r2SCAN+rVV10 predicts that Sm(NH₂SO₃)₃·2H₂O (P1̄, triclinic) has an elastic stiffness C45 of -2.2 GPa, an elastic stiffness C46 of 0.4 GPa and an elastic stiffness C56 of -5.2 GPa.
r2SCAN+rVV10 gives C₂H₄O₆P₂Sn₂ (P2₁/c, monoclinic) an elastic stiffness C46 of 3.7 GPa.
r2SCAN+U gives Mg₄MnO₅ (C2/m, monoclinic) an elastic stiffness C46 of 15.9 GPa.
DFT-r2SCAN predicts that YScIn₆ (P4/mmm, tetragonal) has an elastic stiffness C11 of 98.5 GPa, an elastic stiffness C12 of 43.9 GPa, an elastic stiffness C13 of 43.3 GPa, an elastic stiffness C33 of 99.6 GPa, an elastic stiffness C44 of 25.1 GPa and an elastic stiffness C66 of 24.7 GPa.
DFT-r2SCAN gives Sc₄NiPt₂Ag (R3̄m, rhombohedral) an elastic stiffness C11 of 188 GPa, an elastic stiffness C12 of 99.9 GPa, an elastic stiffness C13 of 92.7 GPa, an elastic stiffness C33 of 184 GPa, an elastic stiffness C44 of 36.4 GPa and an elastic stiffness C14 of -6.0 GPa.
DFT-r2SCAN gives YB₂C (Pbam, orthorhombic) an elastic stiffness C11 of 422 GPa, an elastic stiffness C12 of 98.8 GPa, an elastic stiffness C13 of 62.6 GPa, an elastic stiffness C22 of 533 GPa, an elastic stiffness C23 of 64.8 GPa and an elastic stiffness C33 of 305 GPa.
r2SCAN+rVV10 gives BaSrMgTe3 (Pnma) an elastic stiffness C44 of 20.6 GPa, an elastic stiffness C55 of 20.0 GPa and an elastic stiffness C66 of 27.5 GPa.
DFT-r2SCAN gives Sr(IO₃)₂ (P1̄, triclinic) an elastic stiffness C24 of -3.9 GPa, an elastic stiffness C25 of -0.5 GPa, an elastic stiffness C26 of 7.4 GPa, an elastic stiffness C34 of 3.9 GPa, an elastic stiffness C35 of -0.1 GPa and an elastic stiffness C36 of -3.1 GPa.
DFT-r2SCAN predicts that AgPdCl2F4 (P-1) has an elastic stiffness C11 of 49.7 GPa, an elastic stiffness C12 of 20.2 GPa, an elastic stiffness C13 of 30.0 GPa, an elastic stiffness C22 of 62.1 GPa, an elastic stiffness C23 of 43.7 GPa and an elastic stiffness C33 of 64.3 GPa.
r2SCAN+U predicts that MgMnP4O12 (C2/c) has an elastic stiffness C44 of 63.5 GPa, an elastic stiffness C55 of 39.4 GPa, an elastic stiffness C66 of 40.0 GPa, an elastic stiffness C15 of 5.2 GPa, an elastic stiffness C25 of -5.8 GPa and an elastic stiffness C35 of -1.9 GPa.
r2SCAN+rVV10 predicts that Au₂BiSb (Pmmn, orthorhombic) has an elastic stiffness C44 of 21.9 GPa, an elastic stiffness C55 of 13.2 GPa and an elastic stiffness C66 of 22.4 GPa.
DFT-r2SCAN predicts that Ba2Hf7O16 (R-3) has an elastic stiffness C15 of 12.7 GPa.